Calculated properties

## CF2 on the (100)-(2×1) face of diamond with one H per dimer atom, coverage 0.99 per nm², intact
r2SCAN+rVV10 results
remark: not checked against measurements
Ead (negative values indicate attraction to the surface): -0.19 eV

## atomic H on free-standing single-layer MoS2, coverage 0.72 per nm²
HSE06-D3//r2SCAN+rVV10 results
remark: not checked against measurements
Ead (negative values indicate attraction to the surface): -0.76 eV
adsorption energy per half H2 molecule consumed, free H2 as reference: 1.51 eV